Calculated properties

An O atom (bonded to 1 In and 2 Ga; 3.09 Å from the defect) at an O vacancy holding one H (charge -1; as H on metal; the missing O was bonded to 2 In and 1 Ga; nearest metals Ga at 1.9 Å, In at 2.0 Å, In at 2.2 Å, Zn at 3.3 Å and Zn at 3.4 Å) in amorphous InGaZnO4 of low density (4.75 g/cm³) was studied in HSE06 on r2SCAN geometries (remark: such values missed their lab check; a learned potential made the glass; the structure isn't a minimum in HSE06; metals trap two of the electrons, and in HSE06 such forms are almost never as stable as charge +1), where its ¹⁷O C_Q equals 5.31 MHz.